Within r2SCAN+rVV10, the band of the rock of CH3 bonded to C (mixed with the C-C stretch of CH2 bonded to C and Si; wag of CH2 bonded to C and Si; one mode per cell) at the reacting site after the step O-H* + Si(nPr)Cl3 → O-Si(nPr)Cl2* + HCl on α-cristobalite SiO2(101) with 4.9 single silanols per nm² (1.6 nm² cell) (remark: not checked against measurements; the product may have lower forms) is found to have an out-of-plane IR intensity per cell of 0.5 km/mol.
Within r2SCAN+rVV10, the band of the Mo-B stretch of B bonded to two Cl and three Mo (mixed with the B-Cl stretch of Cl bonded to B and two Mo; one mode per cell) at the reacting site after the step BCl3 → BCl2* + Cl* on adsorbate-free Mo(110) (supercell cross-section 1.1 nm²) (remark: not checked against measurements; the product may have lower forms) is found to have an out-of-plane IR intensity per cell of 0.3 km/mol.
The band of the rock of CH3 bonded to Si (mixed with the antisymmetric Si-C stretch of CH3 bonded to Si; the 3rd highest in wavenumber of 3 such; 3 modes per cell) at the reacting site after the step SiMe3(NMe2) → SiMe3* + NMe2* on bare GaAs(110) (1.4 nm² cell) was studied in rev-vdW-DF2 (remark: not checked against measurements; the product may have lower forms), where its out-of-plane IR intensity per cell equals 0.5 km/mol.
The band of the symmetric Hf-N stretch of N bonded to two C and Hf (mixed with the rock of CH3 bonded to N; symmetric N-C stretch of CH3 bonded to N; one mode per cell) at the reacting site after the step Ge-H* + Hf(NMe2)4 → Ge-Hf(NMe2)3* + HNMe2 on Ge(100)-(2×1) with the dangling bond of each dimer atom saturated by H (supercell cross-section 1.3 nm²) was studied in rev-vdW-DF2 (remark: not checked against measurements; the product may have lower forms), where its out-of-plane IR intensity per cell equals 2.3 km/mol.
The band of the antisymmetric Ru-O stretch of O bonded to C and three Ru (mixed with the skeletal bend at Ru bonded to O and 9 Ru; 2 modes per cell) at the reacting site before the step OMe* → O* + CH3* (earlier: OMe is adsorbed alone) on bare Ru(0001) (1.0 nm² cell) was studied in PBEsol (remark: not checked against measurements), where its out-of-plane IR intensity per cell equals 0.2 km/mol.
The band of the bend of OH bonded to two Hf (mixed with the motion of the slab's own bonds; the 5th highest in wavenumber of 5 such; one mode per cell) at the reacting site before the step O-H* + RuCp2 → O-Ru(C5H5)* + CpH on hydroxylated (-111)-oriented monoclinic HfO2 surface with 2.3 × 10¹⁴ terminal and 2.3 × 10¹⁴ bridging OH per cm² (supercell cross-section 1.3 nm²) was studied in PBEsol (remark: not checked against measurements; rough, from few k-points), where its infrared intensity per cell, sum of the two in-plane polarizations equals 85 km/mol.
Within PBEsol, the band of the symmetric Mo-O stretch of O bonded to In and Mo (one mode per cell) at the reacting site after the step MoO2Cl2 → MoO2Cl* + Cl* on pristine InAs(110) (supercell cross-section 1.6 nm²) (remark: not checked against measurements; the product may have lower forms; rough, from few k-points) is found to have an infrared intensity per cell, sum of the two in-plane polarizations of 800 km/mol.
Within r2SCAN+rVV10, the band of the rock of CH3 bonded to C (the 3rd highest in wavenumber of 3 such; 4 modes per cell) at the reacting site after the step ZnEt2 → ZnEt* + Et* on bare Ir(111) (1.0 nm² cell) (remark: not checked against measurements; noisy force constants; the product may have lower forms) is found to have an out-of-plane IR intensity per cell of 1.4 km/mol.
Within r2SCAN+rVV10, the band of the antisymmetric C-H stretch of CH2 bonded to C and Ru (2 modes per cell) at the reacting site after the step Ru(dmbd)(CO)3 → Ru(dmbd)(CO)2* + CO (dmbd = 2,3-dimethylbutadiene) on hydroxylated α-Al2O3(0001) surface with 15.3 bridging OH groups per nm² (supercell cross-section 1.4 nm²) (remark: not checked against measurements; the product may have lower forms) is found to have an out-of-plane IR intensity per cell of 0.1 km/mol.
Within r2SCAN+rVV10, the band of the bend of CH bonded to two C and Ru (mixed with the wag of CH2 bonded to two C; the 3rd highest in wavenumber of 7 such; 2 modes per cell) at the reacting site after the step Ru(chd)(CO)3 → Ru(chd)(CO)2* + CO (chd = 1,3-cyclohexadiene) on β-Si3N4(0001) with NH2 and NH coverages of 6.0 and 6.0 nm⁻² (supercell cross-section 1.5 nm²) (remark: not checked against measurements; the product may have lower forms) is found to have an out-of-plane IR intensity per cell of 0.4 km/mol.
The band of the symmetric C-H stretch of CH3 bonded to Si (3 modes per cell) at the reacting site after the step O-H* + SiMe3(NMe2) → O-SiMe3* + HNMe2 on amorphous InGaZnO4 with 6.9 OH per nm² (1.2 nm² cell) was studied in r2SCAN+rVV10 (remark: not checked against measurements; one small patch, and a learned potential made the glass; the product may have lower forms), where its out-of-plane IR intensity per cell equals 5.2 km/mol.
The band of the bend of SiH bonded to Ge and two Si (2 modes per cell) beside the reacting site before the step GeH4(g) → GeH3* + H* (at two bonded surface atoms (bare Ge and bare Ge)) on (110)-oriented silicon with hydrogen surface termination outside the reaction site (supercell cross-section 1.3 nm²) was studied in PBEsol (remark: not checked against measurements), where its out-of-plane IR intensity per cell equals 0.9 km/mol.